{"compound": "HgTe", "space_group": "F-43m", "method": "GGA-PBEsol", "remark": "doubtful", "arithmetic mean of the Voigt and Reuss shear moduli [GPa]": 12.29, "Young's modulus (Voigt–Reuss–Hill average) [GPa]": 33.60, "elastic constant C11 [GPa]": 50.90, "elastic constant C12 [GPa]": 37.63, "elastic constant C44 [GPa]": 18.56, "Poisson's ratio νH in the Hill approximation": 0.367, "measured": "shear modulus 14.6 GPa (290 K, Hill average from single-crystal stiffnesses), Young's modulus 39.4 GPa (290 K, Hill average from single-crystal stiffnesses), C11 53.6 GPa (cubic), C12 38.1 GPa (zincblende, 290 K), C44 21.2 GPa (300 K), Poisson's ratio 0.35 (290 K, Hill average from single-crystal stiffnesses)"}
{"compound": "Y2Al5In", "space_group": "I4/mmm", "method": "PET-MAD-S 1.6 (machine-learned potential)", "arithmetic mean of the Voigt and Reuss shear moduli [GPa]": 53.28, "Young's modulus (Voigt–Reuss–Hill average) [GPa]": 126.7, "ω_max(Γ) of the simulation cell [1/cm]": 284.4, "ΔE_mix vs. Pm-3m YAl3 and Pm-3m YIn3 [meV atom⁻¹]": 26.05, "Poisson's ratio νH in the Hill approximation": 0.189, "longitudinal wave velocity of the polycrystalline aggregate [km s⁻¹]": 5.604}
{"compound": "ferroelectric LiTaO3", "method": "GGA-PBEsol", "arithmetic mean of the Voigt and Reuss shear moduli [GPa]": 91.41, "Young's modulus (Voigt–Reuss–Hill average) [GPa]": 222.3, "elastic constant C11 [GPa]": 234.8, "elastic constant C12 [GPa]": 50.45, "elastic constant C13 [GPa]": 85.26, "elastic constant C33 [GPa]": 275.0, "measured": "shear modulus 92.02 GPa (trigonal, 298 K, Hill average of single-crystal elastic constants), Young's modulus 200 GPa (approximate value), C11 233 GPa (trigonal, single crystal), C12 47 GPa (trigonal, single crystal, constant electric field), C13 80 GPa (trigonal, single crystal, constant electric field), C33 271 GPa (single crystal)"}
{"compound": "NbReGe4", "space_group": "C2/m", "method": "MACE-MPA-0 (machine-learned potential)", "arithmetic mean of the Voigt and Reuss shear moduli [GPa]": 95.03, "Young's modulus (Voigt–Reuss–Hill average) [GPa]": 234.6}
{"compound": "MgCdZnTe3", "space_group": "P3m1", "method": "MACE-MPA-0 (machine-learned potential)", "arithmetic mean of the Voigt and Reuss shear moduli [GPa]": 14.06, "Young's modulus (Voigt–Reuss–Hill average) [GPa]": 37.48, "elastic constant C11 [GPa]": 59.40, "elastic constant C12 [GPa]": 28.00, "elastic constant C13 [GPa]": 22.92, "elastic constant C33 [GPa]": 68.93}
{"compound": "Zr4As5P3", "space_group": "Pm", "method": "PET-OMat-S (machine-learned potential)", "arithmetic mean of the Voigt and Reuss shear moduli [GPa]": 71.34, "Young's modulus (Voigt–Reuss–Hill average) [GPa]": 177.2, "ω_max(Γ) of the simulation cell [1/cm]": 321.9, "ΔE_mix vs. Pnma ZrAs2 and Pnma ZrP2 [meV atom⁻¹]": 11.91}
{"compound": "Ag5W3", "space_group": "Im-3m", "method": "EAM (force field)", "arithmetic mean of the Voigt and Reuss shear moduli [GPa]": 71.13, "Young's modulus (Voigt–Reuss–Hill average) [GPa]": 192.3, "elastic constant C11 [GPa]": 265.6, "elastic constant C12 [GPa]": 192.3, "elastic constant C44 [GPa]": 110.7, "ω_max(Γ) of the simulation cell [1/cm]": 220.6}
{"compound": "LiAg3H4F8", "space_group": "R-3m", "method": "SevenNet-l3i5 (machine-learned potential)", "arithmetic mean of the Voigt and Reuss shear moduli [GPa]": 6.64, "Young's modulus (Voigt–Reuss–Hill average) [GPa]": 18.75, "elastic constant C11 [GPa]": 41.48, "elastic constant C12 [GPa]": 28.58, "elastic constant C13 [GPa]": 30.98, "elastic constant C33 [GPa]": 65.45}